bare W(110), tetrakis(dimethylamido)hafnium adsorbed on a full inhibitor layer of benzotriazole (bound by benzotriazole → C6H5N3*; 2.0 per nm²), less one molecule per cell,, 1.48 nm² cell by rev-vdW-DF2//r2SCAN+rVV10 (remark: not checked against measurements) => adsorption energy for molecular (undissociated) adsorption, negative if favorable -1.83 eV
hydroxylated monoclinic ZrO₂ (1̄11) surface with a bridging OH density of 4.5 nm⁻², bis(cyclopentadienyl)dimethylhafnium adsorbed, lateral cell area: 1.33 nm² by ωB97M-V//r2SCAN+rVV10 (remark: not checked against measurements; includes a rearrangement of the surface) => adsorption energy for molecular (undissociated) adsorption, negative if favorable -1.12 eV
amorphous SiO2 with 4.1 OH per nm², methoxytrimethylsilane adsorbed, 1.45 nm² cell by optB88-vdW//r2SCAN+rVV10 (remark: not checked against measurements; one patch of a glass that a learned potential made; the slab has a lower form) => adsorption energy for molecular (undissociated) adsorption, negative if favorable -1.25 eV
amorphous HfO₂ substrate (OH density 6.7/nm²) after the Ru(EtCp)2 precursor chemisorbs on O-H* and loses one ligand as EtCpH to leave O-Ru(EtCp)*, H2 adsorbed, lateral cell area: 1.19 nm² by r2SCAN+rVV10 (remark: not checked against measurements; one patch of a glass that a learned potential made; the adsorbed molecule has a nearly broken bond; the reference surface relaxed to a lower form) => adsorption energy for molecular (undissociated) adsorption, negative if favorable -0.27 eV
a-MoO₃ with 4.1 OH/nm² (Mo native oxide model), butanethiol adsorbed, lateral cell area: 1.46 nm² by HSE06-D3(BJ)//r2SCAN+rVV10 (remark: not checked against measurements; one patch of a glass that a learned potential made) => adsorption energy for molecular (undissociated) adsorption, negative if favorable -0.83 eV
bare Ru(0001), tricarbonyl(1,3-cyclohexadiene)ruthenium adsorbed on a full inhibitor layer of butanal (bound by butanal → C4H7O* + ½ H2; 3.8 per nm²), less one molecule per cell,, 1.57 nm² cell by optB88-vdW//r2SCAN+rVV10 (remark: not checked against measurements; it binds more strongly between the inhibitors; the inhibitors move aside, over an unknown barrier) => adsorption energy for molecular (undissociated) adsorption, negative if favorable -0.88 eV
bare TiN(100), acetone adsorbed, 1.16 nm² cell by RPBE//r2SCAN+rVV10 (remark: not checked against measurements) => adsorption energy for molecular (undissociated) adsorption, negative if favorable 0.01 eV
amorphous Al₂O₃ with 7.2×10¹⁴ OH/cm², dicarbonyl(cyclopentadienyl)cobalt adsorbed, lateral cell area: 1.11 nm² by optB88-vdW//r2SCAN+rVV10 (remark: not checked against measurements; includes a surface proton's move; one patch of a glass that a learned potential made; the slab has a lower form) => adsorption energy for molecular (undissociated) adsorption, negative if favorable -0.97 eV
Cu₂O(100) with 5.6 bridging OH/nm² (model of native copper oxide), aniline adsorbed, lateral cell area: 1.43 nm² by r2SCAN+rVV10 (remark: not checked against measurements) => adsorption energy for molecular (undissociated) adsorption, negative if favorable -0.91 eV
β-Si₃N₄(0001) with mixed OH/NH termination (6.0 and 6.0 groups per nm², respectively), trimethoxy(propyl)silane adsorbed, lateral cell area: 1.50 nm² by HSE06-D3(BJ)//r2SCAN+rVV10 (remark: not checked against measurements; the slab has a lower form) => adsorption energy for molecular (undissociated) adsorption, negative if favorable -1.05 eV
amorphous Ta2O5 with 4.7 OH per nm², tricarbonyl(trimethylenemethane)ruthenium adsorbed on a full inhibitor layer of (dimethylamino)trimethylsilane (bound by SiMe3(NMe2) + H* → SiC3H9* + C2H7N; 3.9 per nm²), less one molecule per cell,, 1.27 nm² cell by r2SCAN+rVV10 (remark: not checked against measurements; one patch of a glass that a learned potential made; the slab has a lower form) => adsorption energy for molecular (undissociated) adsorption, negative if favorable -0.48 eV
clean Cu(100) surface, HfCl4 adsorbed, lateral cell area: 1.01 nm² by rev-vdW-DF2//r2SCAN+rVV10 (remark: this method missed its lab check on desorption) => adsorption energy for molecular (undissociated) adsorption, negative if favorable -1.09 eV